Computed values

HSE06 hybrid DFT run on GaGeO₃ in P-31m finished: calculated least direct gap = 4.03 eV, calculated band gap with spin-orbit coupling = 3.93 eV
r2SCAN meta-GGA run on V₃Ti₂NaO₁₂ in R-3c finished: distance to the next valence band = 0.08 eV
r2SCAN+U shifted to the HSE06 gap run on Sr12Mn6O23 in P-1 finished: refractive index at 589 nm (at 44° from c) = 2.30, refractive index at 589 nm (along a) = 2.39, refractive index at 589 nm (at 47° from c) = 2.40
r2SCAN meta-GGA run on Cr₂CAs in R-3m finished: reflectance (450 nm) = 51 %, reflectance (550 nm) = 56 %, reflectance (633 nm) = 58 %, reflectance (650 nm) = 58 %